DFT results

Crystal & Space group & Theory & Volume [Å3/atom] \\
\hline
P$_{2}$SiZn & Pna2$_{1}$, no. 33 & r²SCAN & 18.9 \\
LaSb$_{2}$Se & Cmcm, no. 63 & rev-vdW-DF2 & 29.3 \\
NdTm3S6 & P21/m & r²SCAN & 22.9 \\
O$_{20}$S$_{3}$Te$_{6}$ & Pm, no. 6 & r2SCAN+D4 & 14.9 \\